DFT results

At the r²SCAN level, LaRu4B4 (P42/n) shows a density of 8.54 g/cm³, an energy above competing phases of 10 meV/atom, a cohesive energy of 6.51 eV/atom and a states at Fermi level of 0.72 per eV per atom.
According to r²SCAN, Zr2NS (P63/mmc) has a density of 6.33 g/cm³, an energy above competing phases of 75 meV/atom and a states at Fermi level of 0.38 per eV per atom.
According to r2SCAN+rVV10, AuO4Sb (#65) has a density of 7.70 g/cm³, an energy above competing phases of 65 meV/atom and a cohesive energy of 3.88 eV/atom.
At the r2SCAN+rVV10 level, LiTe2 (#164) shows a density of 5.68 g/cm³, a cohesive energy of 2.48 eV/atom and a states at Fermi level of 0.582 per eV per atom.
According to r²SCAN, Se2Zr (#164) (spin-unpolarized) has a density of 5.36 g/cm³ and a cohesive energy of 5.05 eV/atom. Experiment gives Se2Zr (hexagonal, P-3m1) a density of 5.48 g/cm³.
At the r²SCAN level, PbF4 (R3m) shows a density of 6.91 g/cm³ and a cohesive energy of 3.29 eV/atom. In experiments on PbF4 (I4/mmm), the cohesive energy is 3.02 eV per atom (heats of formation). In experiments on PbF4 (tetragonal, I4/mmm), the density is 6.7 g/cm³ (298 K).
At the r²SCAN level, half-Heusler RuSbTa shows a density of 11.51 g/cm³, an energy above competing phases of -134 meV/atom and a cohesive energy of 6.06 eV/atom.
At the r²SCAN level, MgO8Ti2Zn3 (#15) shows a density of 4.93 g/cm³ and a cohesive energy of 5.29 eV/atom.
At the r²SCAN level, GaLuZn3 (#107) (spin-unpolarized) shows a density of 8.52 g/cm³, a cohesive energy of 2.69 eV/atom and a states at Fermi level of 0.31 per eV per atom.
At the r2SCAN+rVV10 level, FLuO3Se (#14) shows a density of 7.00 g/cm³, an energy above competing phases of -5 meV/atom and a cohesive energy of 5.38 eV/atom.
According to optB86b-vdW, SbTe3 (#164) has a density of 6.33 g/cm³.
At the r2SCAN+rVV10 level, TlCuI2 (I4/mcm) shows a density of 7.08 g/cm³, an energy above competing phases of 38 meV/atom and a cohesive energy of 2.78 eV/atom.
According to GGA-PBE, Co2Fe2MnV (#156) has a density of 8.00 g/cm³, an energy above competing phases of 102 meV/atom, a cohesive energy of 4.89 eV/atom and a states at Fermi level of 1.07 per eV per atom.
At the r²SCAN level, Al2SiTc2 (#164) shows a density of 5.86 g/cm³, a cohesive energy of 5.11 eV/atom and a states at Fermi level of 0.734 per eV per atom.
According to r²SCAN, GePRh4 (#123) has a density of 9.72 g/cm³, an energy above competing phases of 19 meV/atom, a cohesive energy of 5.48 eV/atom and a states at Fermi level of 0.45 per eV per atom.
At the r²SCAN level, Nb2CS (P-6m2) shows a density of 7.05 g/cm³, a cohesive energy of 6.66 eV/atom and a states at Fermi level of 0.232 per eV per atom.
According to r²SCAN, Mg2Pb (#62) has a density of 5.73 g/cm³, an energy above competing phases of 65 meV/atom, a cohesive energy of 2.19 eV/atom and a states at Fermi level of 0.24 per eV per atom. When Mg2Pb (antifluorite, Fm-3m) is measured, the density is 5.1 g/cm³.
According to r2SCAN+D4, Bi2Cd2I4S3 (#164) has a density of 5.96 g/cm³ and an energy above competing phases of 50 meV/atom.
According to r²SCAN, AlCu2 (#189) has a density of 6.84 g/cm³, a cohesive energy of 3.97 eV/atom and a states at Fermi level of 0.249 per eV per atom.
At the r²SCAN level, In3Li2 (#12) shows a density of 5.58 g/cm³, a cohesive energy of 2.34 eV/atom and a states at Fermi level of 0.306 per eV per atom.
According to GGA-PBEsol, MoTcTi2 (#225) has a density of 8.11 g/cm³ and a states at Fermi level of 1.34 per eV per atom.
According to r2SCAN+D4, C2CdO4 (#14) has a density of 4.11 g/cm³ and an energy above competing phases of 88 meV/atom.
At the r²SCAN level, Ac3RhIr2Sn3 (P-62m) shows a density of 11.40 g/cm³, an energy above competing phases of 2 meV/atom, a cohesive energy of 5.22 eV/atom and a states at Fermi level of 0.73 per eV per atom.
According to r2SCAN+rVV10, BrCdNO3 (#33) has a density of 4.25 g/cm³ and a cohesive energy of 3.39 eV/atom.
At the r²SCAN level, YPt2Cd (Fm-3m) shows a density of 12.82 g/cm³, an energy above competing phases of 52 meV/atom, a cohesive energy of 5.03 eV/atom and a states at Fermi level of 0.41 per eV per atom.
According to r²SCAN, AcAgSb2 (#44) has a density of 8.32 g/cm³, an energy above competing phases of -64 meV/atom, a cohesive energy of 3.69 eV/atom and a states at Fermi level of 0.17 per eV per atom.
According to r2SCAN+rVV10, As2Cs2Pd (#63) has a density of 5.50 g/cm³, an energy above competing phases of 223 meV/atom, a cohesive energy of 2.86 eV/atom and a states at Fermi level of 0.82 per eV per atom.
At the GGA-PBEsol level, AuSc2 (#62) shows a density of 7.68 g/cm³ and a states at Fermi level of 0.80 per eV per atom.
According to r²SCAN, Mn2S4Sn (#65) has a density of 4.21 g/cm³, an energy above competing phases of 19 meV/atom and a cohesive energy of 3.91 eV/atom. Measurements on Mn2S4Sn (tetragonal) find a density of 4.15 g/cm³ (calculated from X-ray cell).
At the r2SCAN+rVV10 level, Br3Cl3Cs2Ge2 (#1) shows a density of 3.72 g/cm³ and a cohesive energy of 3.19 eV/atom.
At the r2SCAN+rVV10 level, Bi8GaB23S48 (P1) shows a density of 3.33 g/cm³ and a cohesive energy of 4.40 eV/atom.
According to r²SCAN, GaTi3 (#139) has a density of 5.44 g/cm³ and a states at Fermi level of 0.769 per eV per atom.